When a P atom occupying a Si lattice site next to a La atom occupying a Hf lattice site (P_Si–La_Hf) in hafnium orthosilicate (HfSiO4) (space group I4_1/amd, No. 141) (charge -2, C1 symmetry, atom: the defect's P, with 3 O and 1 Si as neighbours) is calculated with r2SCAN, the on-site force constant along the stiffest axis (all other atoms fixed) is 63.1 eV/Å², the intermediate principal value of the onsite force-constant tensor Φii (all other atoms clamped) is 43.0 eV/Å² and the self-force constant along the softest principal axis with the rest of the lattice frozen is 38.3 eV/Å².
When Li on Al's site in α-Al2O3 (space group R-3c) (charge -2, C3 symmetry, atom: the defect's Li, with 6 O as neighbours) is calculated with r2SCAN, the on-site force constant along the stiffest axis (all other atoms fixed) is 6.69 eV/Å², the intermediate principal value of the onsite force-constant tensor Φii (all other atoms clamped) is 6.65 eV/Å² and the self-force constant along the softest principal axis with the rest of the lattice frozen is 4.17 eV/Å².
When an O atom occupying a N lattice site next to a B atom occupying an Al lattice site (O_N–B_Al) in wurtzite aluminum nitride (charge 0, Cs symmetry, atom: the defect's O, with 3 Al as neighbours) is calculated with r2SCAN, the on-site force constant along the stiffest axis (all other atoms fixed) is 22.2 eV/Å², the intermediate principal value of the onsite force-constant tensor Φii (all other atoms clamped) is 20.6 eV/Å² and the self-force constant along the softest principal axis with the rest of the lattice frozen is 8.35 eV/Å².
We ran r2SCAN on a C atom occupying an As lattice site next to an As antisite on the Ga site (C_As–As_Ga) in zinc blende gallium(III) arsenide (space group F-43m, No. 216) (charge 0, C3v symmetry, atom: the defect's C, with 1 As and 3 Ga as neighbours) and found that its on-site force constant along the stiffest axis (all other atoms fixed) is 11.4 eV/Å², its intermediate principal value of the onsite force-constant tensor Φii (all other atoms clamped) is 11.4 eV/Å² and its self-force constant along the softest principal axis with the rest of the lattice frozen is 8.04 eV/Å².
When a Li atom occupying an In lattice site (Li_In) in zinc blende indium(III) phosphide (charge -2, Td symmetry, atom: the defect's Li, with 4 P as neighbours) is calculated with r2SCAN, the on-site force constant along the stiffest axis (all other atoms fixed) is 3.73 eV/Å², the intermediate principal value of the onsite force-constant tensor Φii (all other atoms clamped) is 3.72 eV/Å² and the self-force constant along the softest principal axis with the rest of the lattice frozen is 3.67 eV/Å².
When the As vacancy next to a C atom occupying an As lattice site (V_As–C_As) in zinc blende aluminum arsenide (space group F-43m, No. 216) (charge 0, Cs symmetry, atom: the defect's C, with 4 Al as neighbours) is calculated with r2SCAN (remark: the defect has a further local mode, which wasn't calculated), the on-site force constant along the stiffest axis (all other atoms fixed) is 17.1 eV/Å², the intermediate principal value of the onsite force-constant tensor Φii (all other atoms clamped) is 13.9 eV/Å² and the self-force constant along the softest principal axis with the rest of the lattice frozen is 12.5 eV/Å².